Within WC, Pt$_2$Cu$_3$Ni$_3$ in Fmmm, orthorhombic (remark: doubtful: it includes the strain energy of another functional's geometry) is found to have an energy relative to the composition-weighted average of PtNi$_3$ and PtCu$_3$ in their Pm-3m forms of 42.01 meV atom⁻¹.